Calculated properties

Formula & Symmetry & System & Theory & Remark & A(¹³C) principal value (smallest in magnitude) [MHz] & ¹³C hyperfine principal value A$_{2}$ (intermediate in magnitude) [MHz] & A(¹³C) principal value (largest in magnitude) [MHz] & Core-polarization contribution to the ¹³C isotropic hyperfine coupling constant [MHz] \\
\hline
4H-SiC & P6$_{3}$mc & V$_{\mathrm{Si}}$–H$_{\mathrm{i}}$ complex, 4H polytype, charge 0, spin 3/2, on the hexagonal site of Si, about C3v symmetry, nucleus: C with 4 Si at 1.88 to 1.89 Å, 2.91 Å from the atom with the most spin, mean of 3 alike & HSE & a state with opposed spins is lower; not HSE06's ground state & 4.03 & 4.12 & 8.85 & -1.53 \\